Computed values

Ga substituting for Si (4-fold site) in cubic trisilicon tetranitride (sublattice concentration 1/12) was studied in vdW-DF (remark: doubtful: it includes the strain energy of another functional's geometry), where its substitution energy equals 2.89 eV.

Within DFT (LDA), Ge substituting for Al (next to 2 Ir and 6 Rh) in monoclinic IrRh2Al3 (C2/m) (sublattice concentration 1/12) is found to have a substitution energy of 1.85 eV.

Within DFT-PBE, Nb substituting for Ti in orthorhombic HfTiSi4 (F222) (sublattice concentration 1/6) is found to have a substitution energy of -0.15 eV.

Within PET-OMAD-S (machine-learned potential), Ti substituting for Na in cubic NaAg2 (Fd-3m) (sublattice concentration 1/8) is found to have a substitution energy of 2.13 eV.

Within DFT-PBEsol, Co substituting for Pt in SrPdPtAs2 (Cmme) (1 in 6) is found to have a substitution energy of 0.43 eV.

Cu substituting for Ni in rammelsbergite (NiAs2) (Pnnm) (1 in 8) was studied in DFT-PBEsol, where its substitution energy equals 1.17 eV.

Cl substituting for S in cinnabar (mercury(II) sulfide) (sublattice concentration 1/12) was studied in PBE+D3(BJ), where its substitution energy equals 0.27 eV.

Within DFT (LDA), Sr substituting for Y in tetragonal yttrium oxide chloride (P4/nmm) (sublattice concentration 1/8) is found to have a substitution energy of 3.93 eV.

Ge substituting for Al in MAX-phase Ti2AlN (sublattice concentration 1/8) was studied in DFT-PBEsol, where its substitution energy equals -0.35 eV.

Li substituting for Pt (next to 5 Al, 3 Cu and 3 Pt) in trigonal Pt2CuAl2 (P3m1) (sublattice concentration 1/12) was studied in DFT (LDA) (remark: doubtful: it includes the strain energy of another functional's geometry), where its substitution energy equals 1.08 eV.

Si substituting for Al (site 1 of 2) in D022 vanadium trialuminide (sublattice concentration 1/27) was studied in PET-MAD-S 1.6 (machine-learned potential), where its substitution energy equals 0.21 eV.

Within rev-vdW-DF2, C substituting for N (next to 3 Sb) in trigonal SbBN2 (P-3m1) (sublattice concentration 1/16) is found to have a substitution energy of 3.39 eV.